Computed values

## Ba4AgAs in No. 10
vdW-DF2 results
DOS within ~0.2 eV of EF: 0.737 states/eV per atom

## Ca2LaC2 in No. 166, on the lattice of Ca2LaN2
HSE12 results
DOS within ~0.2 eV of EF: 0.683 states/eV per atom

## SrYPb4 in No. 119
optB88-vdW results
remark: doubtful: it relaxed to a cell whose proportions differ from the given one's by over 8%
DOS within ~0.2 eV of EF: 0.648 states/eV per atom

## ZrTaZn4 in No. 216
SCAN+rVV10 results
DOS within ~0.2 eV of EF: 0.932 states/eV per atom

## B2 YCd
DFT-PBEsol results
DOS within ~0.2 eV of EF: 1.150 states/eV per atom
Fermi-surface average of vF: 3.045 10⁵ m/s
intraband plasma frequency ωp (isotropic average): 4.048 eV
directionally averaged resistivity–mean free path product: 11.85 10⁻¹⁶ Ω m²

## LiMgLaPd2 in No. 119, +0.8% uniaxial strain along [100]
DFT-PBEsol results
DOS within ~0.2 eV of EF: 0.483 states/eV per atom
energy relative to the unstrained structure: 0.219 meV per atom
applied uniaxial stress (σ > 0 for tension): 0.474 GPa

## Ru2NiAl3 in No. 164
DFT-HSE06 results
DOS within ~0.2 eV of EF: 0.182 states/eV per atom

## ZrNi4Ag in F-43m
r2SCAN+SOC results
DOS within ~0.2 eV of EF: 0.622 states/eV per atom

## Au4SnSiBi4 in No. 6, +0.75% biaxial strain in the (001) plane
DFT-r2SCAN results
DOS within ~0.2 eV of EF: 0.357 states/eV per atom
energy relative to the unstrained structure: 0.613 meV per atom
average in-plane stress (tensile positive): 0.434 GPa

## Mn2IrB2 in Cmmm
r2SCAN+rVV10 results
DOS within ~0.2 eV of EF: 0.404 states/eV per atom
spin polarization ratio near the Fermi energy: 24.96 %
largest atomic spin magnetic moment: 3.038 Bohr magnetons

## In2S in Cmcm, -4.5% biaxial strain in the (001) plane
DFT-r2SCAN results
DOS within ~0.2 eV of EF: 0.203 states/eV per atom
energy relative to the unstrained structure: 47.91 meV per atom
average in-plane stress (tensile positive): -7.752 GPa

## Ba2ScO3 in No. 71
rev-vdW-DF2 results
DOS within ~0.2 eV of EF: 0.129 states/eV per atom

## β-zirconium monosilicide in No. 63, +2% biaxial strain in the (010) plane
LAK results
DOS within ~0.2 eV of EF: 0.291 states/eV per atom

## Sn4Si3C in P3m1, +1.5% biaxial strain in the (0001) plane
DFT-HSE06 results
DOS within ~0.2 eV of EF: 0.072 states/eV per atom
energy relative to the unstrained structure: 5.309 meV per atom
average in-plane stress (tensile positive): 2.288 GPa

## YNi2Zn3 in No. 191
DFT-HSE06 results
DOS within ~0.2 eV of EF: 0.483 states/eV per atom

## Nb2VMn in Fm-3m
DFT-HSE06 results
remark: doubtful: a missing or small moment may come from starting with too little spin, or none
DOS within ~0.2 eV of EF: 0.961 states/eV per atom

## CaCo2Ge2 in No. 139
WC results
DOS within ~0.2 eV of EF: 0.457 states/eV per atom

## Fe3Ga2Al in No. 123
AM05 results
DOS within ~0.2 eV of EF: 1.106 states/eV per atom
spin polarization ratio near the Fermi energy: -71.68 %
largest atomic spin magnetic moment: 0.881 Bohr magnetons

## Al5N2P2As in R3m
HLE17 results
DOS within ~0.2 eV of EF: 0.026 states/eV per atom

## CaHfPt2Al in No. 119
rev-vdW-DF2 results
DOS within ~0.2 eV of EF: 0.661 states/eV per atom

## Nb2IrCo3 in No. 166
DFT-HSE06 results
DOS within ~0.2 eV of EF: 0.958 states/eV per atom

## Mg5Cu3 in Cmmm
rev-vdW-DF2 results
DOS within ~0.2 eV of EF: 0.298 states/eV per atom

## alpha-VIr in No. 65, -1% uniaxial strain along [100]
revTPSS results
remark: doubtful: the average over energy may be far from the value at the Fermi level itself, and can even change the other way
DOS within ~0.2 eV of EF: 0.598 states/eV per atom

## TaRu5 in No. 189
rev-vdW-DF2 results
DOS within ~0.2 eV of EF: 1.044 states/eV per atom